DFT results

compound, space group, system, theory, remark, result
CaZrO3, "Cmcm, no. 63", "(010) surface plane, slab thickness = 15.5 Å", r2SCAN+D3(BJ), -, electron affinity 1.0 eV
Ga3PAs2, "Cc, no. 9", -, HSE, -, formation energy from the elements -0.5 eV atom⁻¹
CaCoPdGe2, "I-4m2, no. 119", -, TASK, -, mean density of states in a window of roughly ±0.2 eV centred on E_F 0.427 states/eV per atom; DOS spin polarization near E_F 3.50 %; maximum atom-resolved spin moment 1.271 μB
Ti4GaGeN2, "P-6m2, no. 187", "(11-20) surface plane, slab thickness = 7.5 Å", r²SCAN, -, mean nearest-neighbour distance 2.174 Å; geometric slab thickness excluding atomic radii 6.115 Å; shortest interatomic contact 1.942 Å
Nb2RhAl3, P63/mmc, "(10-10) surface, 13.5 Å film", HSE12, -, workfunction 3.9 eV
Y2CuNi3Ge4, "P-4m2, no. 115", "lead atom occupying a germanium lattice site (site 2 of 3), substituted fraction x = 1/12", HSE, -, substitution energy E_sub 1.7 eV
YPd5Si, "P4/mmm, no. 123", "gold atom occupying a palladium lattice site (12-fold site), substituted fraction x = 1/20", r²SCAN, -, substitution energy E_sub 0.4 eV
ScInN2, P3m1, -, LDA, -, computed largest energy gap near the Fermi level 1.002 eV; computed ε(lowest unoccupied) − ε(highest occupied) 1.002 eV
SrHfZr2N4, R3m, "neutral Hf vacancy, 32-atom cell, from the pure elements", r²SCAN, -, defect formation energy 4.8 eV
ordered Al0.75Ga0.25Sb0.5As0.5, "Cmm2, no. 35", -, LDA, -, formation energy from the elements -0.3 eV atom⁻¹
HfTi2Cu3Ga3, "Amm2, no. 38", -, GGA-PBEsol, -, mean density of states in a window of roughly ±0.4 eV centred on E_F 0.547 states/eV per atom; excess enthalpy over a mechanical mixture of P-62m HfCuGa and P-62m TiCuGa 4.710 meV/atom
Fe3Al4, "I4/mmm, no. 139", "(100) surface plane, slab thickness = 7.4 Å", GGA-PBEsol, -, mean density of states in a window of roughly ±0.2 eV centred on E_F 0.806 states/eV per atom; DOS spin polarization near E_F -29.19 %; maximum atom-resolved spin moment 2.532 μB
CaAl4, I4/mmm, "(100) surface, 4.3 Å film", MACE-MPA-0 (machine-learned potential), -, E_surf 0.9 J m⁻²
Zn3STe2, "C222, no. 21", "cadmium atom occupying a zinc lattice site (next to 4 Te), substituted fraction x = 1/12", HSE, -, computed largest energy gap near the Fermi level 1.012 eV; computed ε(lowest unoccupied) − ε(highest occupied) 1.012 eV
NaAg2Cl3, "I4/mmm, no. 139", "iodine atom occupying a chlorine lattice site (next to 5 Ag and 1 Na), substituted fraction x = 1/15", r²SCAN, -, a 3.958 Å; c-axis length 16.93 Å; mean dopant–neighbour distance over the 6 closest atoms 2.942 Å; atomic volume change ΔΩ/Ω_0 2.714 %
Sc2Se3, "C2/c, no. 15", "neutral scandium-site vacancy (site 1 of 2), 30-atom simulation cell, Se-rich chemical potentials", HSE, doubtful: it includes the strain energy of another functional's geometry, defect formation energy 3.5 eV